compound; symmetry; system; method; remark; result
ZnSnO2; P4mm; -; PBE+D3(BJ); doubtful; cell length c 4.438 angstrom
NbAg3S4; P-43m; -; PBEsol; -; "modulus of rigidity (Hill average) 14.63 GPa; E_VRH 37.73 GPa; elastic constant C11 66.31 GPa; elastic constant C12 11.66 GPa; elastic constant C44 9.37 GPa"
PdCo2Si6; P-3m1; -; PBEsol; -; ΔH_f -0.5 eV per atom
ordered Ta0.5Nb0.5C; Pmm2; -; LDA; -; min. optical phonon freq. at Γ (imag. as negative) 119.9 cm⁻¹
NbZrSrKO6; F-43m; -; PBEsol; -; atomic volume 13 Å^3/atom
ordered Sc0.25In0.75N; Cm; ε_biax = +1.6% in the (001) plane; PBEsol; -; calculated bandgap 0.7 eV
PtVS2Se2; C2/m; under uniaxial strain of +1% in the [001] direction; PBE+D3(BJ); -; atomic volume 19 Å^3/atom
Si2COS; Cc; -2.4% uniaxial strain along [010]; PBEsol; -; atomic volume 15 Å^3/atom
Mn3Co6Ga2Si; I4/mmm; -1% biaxial strain in the (001) plane; PBEsol; -; "N(E) within ~0.4 eV of E_F 0.495 states/eV per atom; spin polarisation of the electronic states near the Fermi level 66.46 %; largest on-site spin moment 2.792 μB; E_strain 1.848 meV atom⁻¹; mean in-plane stress σ_∥ (positive = tensile) -2.562 GPa"
MnO2; P4_2nm; ε_biax = +1% in the (001) plane; PET-OMat-S+D3(BJ) (machine-learned potential); -; "E_strain 2.080 meV atom⁻¹; mean in-plane stress σ_∥ (positive = tensile) 3.423 GPa"
VMn2; P-3m1; -; revTPSS; -; "Fermi-level density of states 1.174 states/eV per atom; average electron speed at the Fermi level 3.297 10⁵ m/s"
InB3N4; P-43m; -; r2SCAN+D4; -; "Poisson's ratio from the Hill-averaged bulk and shear moduli 0.275; hardness (Vickers, empirical estimate) 22.65 GPa; speed of sound (longitudinal, polycrystalline) 9.582 km s⁻¹; transverse wave speed c_T in a polycrystalline solid 5.339 km s⁻¹; Debye temperature from elastic wave velocities 884.2 K"